Computed values

optB86b-vdW on r2SCAN geometries gives a Mg-on-Mo substitution (Mg(Mo)) in molybdenum disilicide (MoSi2) (I4/mmm) (remark: not checked against measurements; may not be converged with the cell's size) a defect formation energy of dissolved Mg, chemical potentials fixed by bulk Mg and bulk Mo of 3.21 eV.
RPBE on rescaled r2SCAN geometries predicts that Br at a vacancy trap on the N sublattice of dititanium nitride (Ti2N) (P4_2/mnm) (Br next to 6 Ti, including the vacancy's formation, Br taken from Br2 gas, removed N referred to the pure element) (remark: not checked against measurements) has a solution energy without ZPE correction of 6.20 eV and a solution energy including r2SCAN zero-point energy of 6.24 eV.
DD-PBE0 on r2SCAN geometries gives Mo_i in amorphous SrTiO3 (charge +4, Fermi level at mid-gap, mean over cells' lowest sites) (remark: not checked against measurements; a learned potential made the glass) a solution energy relative to an isolated Mo atom of -6.58 eV.
optB86b-vdW on r2SCAN geometries gives Zr on Rh's site in RhAl (Pm-3m) (remark: not checked against measurements; may not be converged with the cell's size) a defect formation energy of dissolved Zr, chemical potentials fixed by bulk Zr and bulk Rh of 3.11 eV.
DD-PBE0 on r2SCAN geometries predicts that an extra W atom in organosilicate glass (SiCOH) with one methyl group to three Si (charge +1, Fermi level at mid-gap, mean over cells' lowest sites) (remark: not checked against measurements; the glass is a bond-switching model; this method may prefer other sites) has a solution energy relative to an isolated W atom of -1.99 eV.
r²SCAN predicts that P at an interstitial site (P(i)) in ruthenium dioxide (RuO2) (P4_2/mnm) (most stable site, P next to 3 O, host Ru displaced off the lattice sites, P taken from P2 gas) (remark: not checked against measurements; run without spin, though r2SCAN would give the crystal moments) has a solution energy without ZPE correction of -1.10 eV and a solution energy E_sol including zero-point energy of -1.01 eV.
PBE0-D3(BJ) on r2SCAN+rVV10 geometries predicts that one N2 molecule in HfAl2O5 glass (at one cell's lowest site, centred 0.73 Å from the nearest atom of the undisturbed glass, closest contact N to Hf 2.30 Å) (remark: not checked against measurements; a learned potential made the glass; bonds of the glass change; for the intact gas, which may also react with the glass; counted from a lower form of the glass) has a solution energy E_sol (gas-phase reference, negative = bound) of 2.00 eV.
optB86b-vdW on r2SCAN geometries predicts that Rh at an interstitial site (Rh(i)) in niobium disilicide (NbSi2) (P6_222) (remark: not checked against measurements) has a solution energy of Rh relative to bulk Rh of 1.89 eV.